First-principles data

## FGeNaO2 [Pna21, No. 33]
r²SCAN results
net spin moment: 0.0 μ_B/atom

## La2Mn2O2S3 [I-4m2, No. 119], start: HSE06
spin-polarised G₀W₀@HSE06 (with PBEsol+U's spin-orbit coupling added) results
G0W0(HSE06) quasiparticle gap including SOC: 4.19 eV
conduction-band-edge exchange splitting ΔEex (G₀W₀/HSE06 + SOC): 0.00 eV
energy of the lowest unoccupied d state above the CBM (G0W0 on HSE06, with SOC): 0.25 eV

## CoFeO5P [C2/c, No. 15], transition: Néel
r²SCAN+U fit to orders results
T_N^MF (total-energy mapping): 406 K
Curie-Weiss temperature from energy mapping: -275 K
magnon bandwidth from energy mapping: 58 meV
magnon velocity from energy mapping: 16.3 km/s

## Ni13Se2Ta5 [Immm, No. 71], spin-unpolarized
r²SCAN+rVV10 results
E_f: -0.4 eV/atom

## BiB5O9 [P1]
r²SCAN results
net spin moment: 0.0 μ_B/atom

## S4SnZn2 [I-42m, No. 121]
r²SCAN+rVV10 results
density ρ: 4.07 g/cm^3
formation energy with respect to competing phases: 49 meV atom⁻¹
cohesive energy: 3.46 eV/atom

## BrCaCdF3 [R3m, No. 160]
r²SCAN results
V/N: 17 A^3/atom

## NO5RbTi3 [C2/m, No. 12]
r²SCAN+rVV10 results
V/N: 14 A^3/atom

## Ba3TaSe5 [P63/mcm]
r²SCAN results
largest atom-resolved magnetic moment: 0.71 Bohr magnetons
saturation magnetization: 0.04 T
abs(P(EF)): 18 %
magnetic energy difference ΔE = E_other − EFM (lowest-energy other order): 8 meV per magnetic atom

## Br4GeNa2 [Cmmm, No. 65]
r²SCAN+rVV10 results
V/N: 28 A^3/atom

## LiMnO12Re3 [R3, No. 146]
r²SCAN+U results
V/N: 20 A^3/atom

## Li6Co3I14 [P2/m]
r²SCAN+rVV10 results
largest atom-resolved magnetic moment: 2.52 Bohr magnetons
saturation magnetization: 0.00 T
magnetic energy difference ΔE = E_other − EFM (lowest-energy other order): -15 meV per magnetic atom

## PTeO4F [Cc]
evGW0 results
calculated VBM–CBM gap: 8.0 eV

## CoO3Y [Pnma, No. 62]
PBE results
net spin moment: 0.0 μ_B/atom

## K2ScCrO4 [R-3m]
r²SCAN+U results
calculated VBM–CBM gap: 3.0 eV

## SrPtGeSb2 [I4mm]
isotropic Eliashberg theory in PBEsol results
Tc (isotropic Migdal–Eliashberg): 1.5 K